First-principles data

Within r2SCAN+rVV10, the reaction Si-H + NH3 → Si-NH2 + H2 of one molecule with one Si-H bond in a-SiCN:H with 39 at.% H (modeled as Si36N22C28H54) (at one 1.5 Å bond picked for a low transition state, with the attacked Si bonded to 2 H, 1 N and 1 C, and the leaving H to 1 Si, with the molecule beside it, before it reacts) (remark: the glass is a bond-switching model) is found to have an internuclear distance r between the attacked silicon and the leaving hydrogen of 1.49 Å, a Si···N separation of the attacked centre and the guest molecule's N of 3.65 Å, a d(N_molecule–H_transferred) of 1.02 Å and a leaving-H to transferred-H distance of 4.17 Å. The reaction Si-H + HF → Si-F + H2 of one molecule with one Si-H bond in a-SiCN:H with 21 at.% H (modeled as Si46N32C26H28) (at one 1.49 Å bond picked as typical, with the attacked Si bonded to H at 1.49, N at 1.87, C at 1.88 and C at 1.98 Å, and the leaving H to 1 Si, with the molecule beside it, before it reacts) was studied in r2SCAN+rVV10 (remark: the glass is a bond-switching model), where its internuclear distance r between the attacked silicon and the leaving hydrogen equals 1.49 Å, its Si···F separation of the attacked centre and the guest molecule's F equals 4.07 Å, its d(F_molecule–H_transferred) equals 0.98 Å and its leaving-H to transferred-H distance equals 3.25 Å. The reaction Si-H + NH3 → Si-NH2 + H2 of one molecule with one Si-H bond in hydrogenated amorphous silicon carbide (a-SiC:H, 42 at.% H, Si40C44H60 cell) (at one 1.5 Å bond picked for a low product, with the attacked Si bonded to 1 H and 3 C, and the leaving H to 1 Si, with the molecule beside it, before it reacts) was studied in r2SCAN+rVV10 (remark: the glass is a bond-switching model; other bonds change too), where its internuclear distance r between the attacked silicon and the leaving hydrogen equals 1.50 Å, its Si···N separation of the attacked centre and the guest molecule's N equals 3.29 Å, its d(N_molecule–H_transferred) equals 1.02 Å and its leaving-H to transferred-H distance equals 2.75 Å. Within r2SCAN+rVV10, the reaction Si-H + H2O → Si-OH + H2 of one molecule with one Si-H bond in silicon-rich amorphous SiN:H containing 13 at.% hydrogen (modeled as Si52N56H16) (at one 1.49 Å bond picked for a low transition state, with the attacked Si bonded to 1 H, 2 N and 1 Si, and the leaving H to 1 Si, with the molecule beside it, before it reacts) (remark: the glass is a bond-switching model) is found to have an internuclear distance r between the attacked silicon and the leaving hydrogen of 1.51 Å, a Si···O separation of the attacked centre and the guest molecule's O of 1.94 Å, a d(O_molecule–H_transferred) of 0.97 Å and a leaving-H to transferred-H distance of 2.38 Å.